pristine Cu(111), reaction HfCl4 → HfCl3* + Cl* at a full inhibitor layer of 1,3-diisopropylimidazol-2-ylidene (bound by IiPr → IiPr*; 1.3 per nm²), less one molecule per cell,, A = 1.48 nm² per cell / r²SCAN+rVV10 / Bader atomic charge of the Cu atom taking part in the reaction, at the transition state: 0.02 e / Bader atomic charge of the Hf atom taking part in the reaction, at the transition state: 2.19 e / Bader atomic charge of the Cl atom taking part in the reaction, at the transition state: -0.60 e
a-SiO2 with an OH site density of 4.1 sites/nm², reaction O-H* + Cu(dmap)2 → O-Cu(dmap)* + Hdmap (Cu(dmap)2 = bis(1-dimethylamino-2-propoxo)copper) at a full inhibitor layer of (dimethylamino)trimethylsilane (bound by SiMe3(NMe2) + H* → SiC3H9* + C2H7N; 2.8 per nm²), less one molecule per cell,, A = 1.45 nm² per cell / r²SCAN+rVV10 (remark: an unconfirmed saddle; one patch of a glass that a learned potential made; the slab has a lower form) / Bader atomic charge of the Cu atom taking part in the reaction, at the transition state: 1.12 e